{"compound": "CoMnS₃(010)", "space_group": "P2₁/m, monoclinic", "system": "8.2 Å thick layer", "method": "DFT-LDA", "remark": "doubtful: it includes the strain energy of another functional's geometry", "surface energy [J/m2]": 1.01}
{"compound": "Ag2CdSiSeTe3", "space_group": "Cm", "system": "(010) surface, 17.5 Å film", "method": "r2SCAN+D3(BJ)", "remark": "doubtful: it includes the strain energy of another functional's geometry", "surface energy [J/m2]": 0.50}
{"compound": "MnFe₃Co(010)", "space_group": "Cm, monoclinic", "system": "3.9 Å thick layer", "method": "MEAM (force field)", "surface energy [J/m2]": 2.05}
{"compound": "ZrGe₂O₆(112̄0)", "space_group": "P3̄1m, trigonal", "system": "9.8 Å thick layer", "method": "HSEsol", "remark": "doubtful: it includes the strain energy of another functional's geometry", "surface energy [J/m2]": 1.43}
{"compound": "Pb2STe", "space_group": "R3m", "system": "(11-20) surface, 6.4 Å film", "method": "HSE06 hybrid DFT", "surface energy [J/m2]": 0.25}
{"compound": "BaPtNiAl₅(010)", "space_group": "Imm2, orthorhombic", "system": "14.4 Å thick layer", "method": "r2SCAN+rVV10", "remark": "doubtful: it includes the strain energy of another functional's geometry", "surface energy [J/m2]": 1.41}
{"compound": "ScZr₅Ru₄(110)", "space_group": "P4/mmm, tetragonal", "system": "9.2 Å thick layer", "method": "r2SCAN+rVV10", "surface energy [J/m2]": 2.10}
{"compound": "ordered Ta₀.₅Nb₀.₅P(010)", "space_group": "Pc, monoclinic", "system": "9.4 Å thick layer", "method": "r2SCAN meta-GGA", "surface energy [J/m2]": 2.39}
{"compound": "Sc₆SiSe₅(010)", "space_group": "C2/m, monoclinic", "system": "5.7 Å thick layer", "method": "SevenNet-l3i5 (machine-learned potential)", "surface energy [J/m2]": 0.70}
{"compound": "YIr₃(100)", "space_group": "C2/m, monoclinic", "system": "8.6 Å thick layer", "method": "DFT (PBEsol)", "surface energy [J/m2]": 2.23}
{"compound": "Mg₂Si₃O₈(110)", "space_group": "C2/m, monoclinic", "system": "14.2 Å thick layer", "method": "HISS", "remark": "doubtful: it includes the strain energy of another functional's geometry", "surface energy [J/m2]": 1.45}
{"compound": "hcp elemental barium(0001)", "system": "7.1 Å thick layer", "method": "DFT (PBEsol)", "surface energy [J/m2]": 0.36}